HSE gives AlSi₄C₄N (R3m) a net moment of 0.00 μB/atom.

r2SCAN+U gives LiV2O2F (P-3m1) a net moment of 0.00 μB/atom.

r2SCAN+rVV10 gives Ag4Bi2O5 (Pnna) a net moment of 0.00 μB/atom.

HSE predicts that Ag₃SbSe₄ (Pmn2₁) has a net moment of 0.00 μB/atom.

r2SCAN+rVV10 gives BiHgCaNa (F4̄3m) a net moment of 0.00 μB/atom.

r2SCAN+rVV10 gives AgNb₃ (Pm3̄n) (remark: the magnetic order is undecided) a net moment of 0.17 μB/atom.

r²SCAN predicts that cubic perovskite strontium manganese trioxide has a net moment of 0.00 μB/atom.

r2SCAN+rVV10 gives SnSr₃Te₄ (R3̄m) a net moment of 0.00 μB/atom.

r²SCAN predicts that Al₄MgS₇ (F4̄3m) has a net moment of 0.00 μB/atom.

r²SCAN predicts that osmium ditelluride (Pnnm) has a net moment of 0.00 μB/atom.

r2SCAN+rVV10 predicts that MgTe₈ (C2) has a net moment of 0.00 μB/atom.

HSE gives AlGeO3 (P-3) a net moment of 0.00 μB/atom.

r2SCAN+U gives Fe₂MnO₅ (C2/c) a net moment of 0.00 μB/atom.

r²SCAN gives Ga₅Ta₁₀GeC₂ (Amm2) a net moment of 0.00 μB/atom.

r2SCAN+rVV10 predicts that fluorite-type barium dichloride has a net moment of 0.00 μB/atom.

HSE predicts that IrRh₂ (Pnma) has a net moment of 0.00 μB/atom.

r2SCAN+U gives CuRbO₂ (Pmmm) a net moment of 0.00 μB/atom.

r²SCAN gives Ga₂Ni₂CoGe (P2₁2₁2₁) a net moment of 0.00 μB/atom.

GGA-PBEsol predicts that HfTiN2 (I41/amd) has a net moment of 0.00 μB/atom.

r²SCAN predicts that AlGa₄Mg₂ (I4/mmm) has a net moment of 0.00 μB/atom.

r2SCAN+rVV10 predicts that Ga₂CaLi (Cmcm) has a net moment of 0.00 μB/atom.

r²SCAN gives Be₄CuNi₃ (Im3̄m) a net moment of 0.00 μB/atom.

r²SCAN predicts that AlCoVB₆ (Pbam) has a net moment of 0.00 μB/atom.

r²SCAN predicts that Be₄Sr₃Si₄B₄O₂₁ (P2₁) has a net moment of 0.00 μB/atom.